PBEsol on rescaled r²SCAN geometries gives the O-S pair, with O interstitial and S substituting off-center for Al, in cubic aluminum in Fm$\bar{3}$m (108-atom host supercell, solutes separated by 2.79 Å, no host atom adjacent to both, 3 aluminum atoms around O and 3 around S) (remark: not checked against measurements; takes r2SCAN's k-mesh correction, which is too large for this functional; may include binding to the vacancy beside S) a binding energy (positive if they attract) of 0.058 eV.

r²SCAN+rVV10 on rev-vdW-DF2 geometries gives Ir single atom + V_S(top) in free-standing 1H-NbS$_{2}$ monolayer (remark: this method missed its lab check; noisy, as this method makes the sheet falsely magnetic) a binding energy (at its deepest site, against the free atom, positive if bound) of 6.39 eV, an energy relative to the free atom (at the transition state for passing through) of -4.37 eV, an energy relative to an adatom on the pristine sheet (at its deepest site) of -1.11 eV and an energy relative to an adatom on the pristine sheet (at the transition state for passing through) of 0.90 eV.

rev-vdW-DF2 on r²SCAN+rVV10 geometries gives Pb adatom on free-standing graphene with a tetravacancy (one C and its three nearest neighbours removed) (remark: the same calculation in r2SCAN+rVV10 missed its lab check) a binding energy (at its deepest site, against the free atom, positive if bound) of 2.06 eV, an energy relative to the free atom (at the transition state for passing through) of 0.50 eV, an energy relative to an adatom on the pristine sheet (at its deepest site) of -1.59 eV and an energy relative to an adatom on the pristine sheet (at the transition state for passing through) of 0.97 eV.

r²SCAN+rVV10 gives isolated lithium atom on a free-standing hexagonal BN monolayer with a quadruple vacancy, formed by removing one N atom and the three atoms bonded to it (remark: this method missed its lab check) a binding energy (at its deepest site, against the free atom, positive if bound) of 4.97 eV, an energy relative to bulk Li (at its deepest site) of -3.35 eV and an energy relative to an adatom on the pristine sheet (at its deepest site) of -4.83 eV.

HSE06+rVV10 on r²SCAN+rVV10 geometries gives one Ag atom on free-standing monolayer 1H-MoS2 with two S vacancies, one in each face and as close as they can be, at 4% biaxial tension (remark: the same calculation in r2SCAN+rVV10 missed its lab check) a binding energy (at its deepest site, against the free atom, positive if bound) of 3.17 eV, an energy relative to the free atom (at the transition state for passing through) of -1.78 eV, an energy relative to an adatom on the pristine sheet (at its deepest site) of -1.98 eV and an energy relative to an adatom on the pristine sheet (at the transition state for passing through) of -0.59 eV.

RPBE on r²SCAN+rVV10 geometries gives one K atom on free-standing pristine monolayer 1T-ZrS2 (remark: the same calculation in r2SCAN+rVV10 missed its lab check) a binding energy (at its deepest site, against the free atom, positive if bound) of 2.54 eV.

r²SCAN+rVV10 predicts that one Ti atom on a free-standing 1H-MoS$_{2}$ sheet missing one complete MoS_6 trigonal prism (remark: this method missed its lab check; the empty opening is metastable) has a binding energy (at its deepest site, against the free atom, positive if bound) of 6.88 eV, an energy relative to bulk Ti (at its deepest site) of -2.00 eV and an energy relative to an adatom on the pristine sheet (at its deepest site) of -4.43 eV.

RPBE on r²SCAN+rVV10 geometries gives one Bi atom on free-standing monolayer 1H-MoS2 with two neighbouring S vacancies in the upper face (remark: the same calculation in r2SCAN+rVV10 missed its lab check) a binding energy (at its deepest site, against the free atom, positive if bound) of 2.11 eV, an energy relative to the free atom (at the transition state for passing through) of 4.47 eV, an energy relative to an adatom on the pristine sheet (at its deepest site) of -2.16 eV and an energy relative to an adatom on the pristine sheet (at the transition state for passing through) of 4.42 eV.

r²SCAN+rVV10 predicts that one Cu adatom on free-standing monolayer 1T-PtSe$_{2}$ with one Pt vacancy (remark: this method missed its lab check; a much deeper state that heals the lattice may be missing; a lower state that displaces an atom of the sheet isn't counted) has a binding energy (at its deepest site, against the free atom, positive if bound) of 3.55 eV, an energy relative to bulk Cu (at its deepest site) of 0.59 eV and an energy relative to an adatom on the pristine sheet (at its deepest site) of -1.43 eV.

rev-vdW-DF2 on r²SCAN+rVV10 geometries predicts that one Na atom on free-standing monolayer h-BN with a 21.8° tilt boundary of pentagons and heptagons, with B-B bonds (remark: the same calculation in r2SCAN+rVV10 missed its lab check) has a binding energy (at its deepest site, against the free atom, positive if bound) of 0.36 eV, an energy relative to the free atom (at the transition state for passing through) of 5.64 eV, an energy relative to an adatom on the pristine sheet (at its deepest site) of -0.21 eV and an energy relative to an adatom on the pristine sheet (at the transition state for passing through) of 5.79 eV.

RPBE on r²SCAN+rVV10 geometries gives one Co atom on free-standing monolayer 1H-WS2 with two S vacancies, one in each face and as close as they can be (remark: the same calculation in r2SCAN+rVV10 missed its lab check) a binding energy (at its deepest site, against the free atom, positive if bound) of 2.81 eV, an energy relative to the free atom (at the transition state for passing through) of -0.01 eV, an energy relative to an adatom on the pristine sheet (at its deepest site) of -1.10 eV and an energy relative to an adatom on the pristine sheet (at the transition state for passing through) of 1.69 eV.

r²SCAN+rVV10 gives one Hf atom on free-standing monolayer 1T-PtSe2 with one Se vacancy in the upper face (remark: this method missed its lab check; a lower state that displaces an atom of the sheet isn't counted) a binding energy (at its deepest site, against the free atom, positive if bound) of 7.89 eV and an energy relative to bulk Hf (at its deepest site) of -1.21 eV.

RPBE on r²SCAN+rVV10 geometries gives isolated Sc atom on substrate-free 1H-WS$_{2}$ single layer with two side-by-side through-thickness S divacancies (remark: the same calculation in r2SCAN+rVV10 missed its lab check) a binding energy (at its deepest site, against the free atom, positive if bound) of 4.13 eV, an energy relative to the free atom (at the transition state for passing through) of -0.67 eV, an energy relative to an adatom on the pristine sheet (at its deepest site) of -2.94 eV and an energy relative to an adatom on the pristine sheet (at the transition state for passing through) of 0.51 eV.

r2SCAN meta-GGA predicts that the Cl_Cu–F_Cu defect pair in cubic copper in Fm$\bar{3}$m (108-site supercell, 4.86 Å apart, on lattice sites 4.37 Å apart, sharing no host neighbours) (remark: this method missed its lab check on indium's pairs in Cu and Ag) has a binding energy (positive if they attract) of -0.007 eV.

rev-vdW-DF2 on r²SCAN+rVV10 geometries gives Y single atom on pristine 1T-phase PtSe$_{2}$ monolayer, free-standing (remark: the same calculation in r2SCAN+rVV10 missed its lab check) a binding energy (at its deepest site, against the free atom, positive if bound) of 5.83 eV.

r²SCAN+rVV10 gives isolated Rh atom on free-standing monolayer h-BN with a tetravacancy (one N and its 3 neighbours removed) whose 6 rim sites are occupied by O (remark: this method missed its lab check) a binding energy (at its deepest site, against the free atom, positive if bound) of 0.84 eV, an energy relative to the free atom (at the transition state for passing through) of -0.55 eV, an energy relative to bulk Rh (at its deepest site) of 4.95 eV, an energy relative to bulk Rh (at the transition state for passing through) of 5.24 eV, an energy relative to an adatom on the pristine sheet (at its deepest site) of 0.16 eV and an energy relative to an adatom on the pristine sheet (at the transition state for passing through) of 0.45 eV.

HSE06+rVV10 on r²SCAN+rVV10 geometries predicts that Bi adatom on free-standing graphene with a tetravacancy (one C and its three nearest neighbours removed) (remark: the same calculation in r2SCAN+rVV10 missed its lab check) has a binding energy (at its deepest site, against the free atom, positive if bound) of 1.91 eV, an energy relative to the free atom (at the transition state for passing through) of 0.30 eV, an energy relative to an adatom on the pristine sheet (at its deepest site) of -1.72 eV and an energy relative to an adatom on the pristine sheet (at the transition state for passing through) of 0.50 eV.

r²SCAN+rVV10 gives free-standing defect-free graphene with one W adatom, at 2% biaxial tensile strain (remark: this method missed its lab check) a binding energy (at its deepest site, against the free atom, positive if bound) of 0.71 eV, an energy relative to the free atom (at the transition state for passing through) of 4.27 eV, an energy relative to bulk W (at its deepest site) of 7.65 eV and an energy relative to bulk W (at the transition state for passing through) of 12.63 eV.

rev-vdW-DF2 on r²SCAN+rVV10 geometries predicts that one Ru atom on free-standing monolayer 1T-TiS2 with two S vacancies, one in each face and as close as they can be (remark: the same calculation in r2SCAN+rVV10 missed its lab check; includes a lasting relaxation of the sheet; the empty opening is metastable) has a binding energy (at its deepest site, against the free atom, positive if bound) of 5.77 eV, an energy relative to the free atom (at the transition state for passing through) of -5.02 eV, an energy relative to an adatom on the pristine sheet (at its deepest site) of -0.36 eV and an energy relative to an adatom on the pristine sheet (at the transition state for passing through) of 0.40 eV.

r²SCAN+rVV10 gives one Pb atom on a free-standing 1H-MoS$_{2}$ monolayer with a top-bottom S vacancy pair at the closest possible separation (remark: this method missed its lab check) a binding energy (at its deepest site, against the free atom, positive if bound) of 3.05 eV, an energy relative to the free atom (at the transition state for passing through) of 1.49 eV, an energy relative to bulk Pb (at its deepest site) of 0.05 eV, an energy relative to bulk Pb (at the transition state for passing through) of 4.60 eV, an energy relative to an adatom on the pristine sheet (at its deepest site) of -1.94 eV and an energy relative to an adatom on the pristine sheet (at the transition state for passing through) of 2.61 eV.

HSE06+rVV10 on r²SCAN+rVV10 geometries gives one Sr atom on free-standing pristine monolayer 1T-PtSe2 (remark: the same calculation in r2SCAN+rVV10 missed its lab check) a binding energy (at its deepest site, against the free atom, positive if bound) of 2.67 eV.

r²SCAN+rVV10 predicts that one Y atom on free-standing monolayer 1H-MoS2 with two S vacancies, one in each face and as close as they can be (remark: this method missed its lab check) has a binding energy (at its deepest site, against the free atom, positive if bound) of 5.49 eV, an energy relative to the free atom (at the transition state for passing through) of -0.49 eV, an energy relative to bulk Y (at its deepest site) of -1.16 eV, an energy relative to bulk Y (at the transition state for passing through) of 3.85 eV, an energy relative to an adatom on the pristine sheet (at its deepest site) of -2.85 eV and an energy relative to an adatom on the pristine sheet (at the transition state for passing through) of 2.15 eV.

HSE06+rVV10 on r²SCAN+rVV10 geometries predicts that one Pd atom on free-standing graphene with a single C vacancy (remark: the same calculation in r2SCAN+rVV10 missed its lab check) has a binding energy (at its deepest site, against the free atom, positive if bound) of 5.21 eV, an energy relative to the free atom (at the transition state for passing through) of -1.76 eV, an energy relative to an adatom on the pristine sheet (at its deepest site) of -4.03 eV and an energy relative to an adatom on the pristine sheet (at the transition state for passing through) of -0.57 eV.

RPBE on r²SCAN+rVV10 geometries gives single Sb atom on freestanding monolayer 1H-WS$_{2}$ with an O_S substitutional defect in the upper face (remark: the same calculation in r2SCAN+rVV10 missed its lab check) a binding energy (at its deepest site, against the free atom, positive if bound) of -0.13 eV, an energy relative to the free atom (at the transition state for passing through) of 7.89 eV, an energy relative to an adatom on the pristine sheet (at its deepest site) of 0.04 eV and an energy relative to an adatom on the pristine sheet (at the transition state for passing through) of 7.80 eV.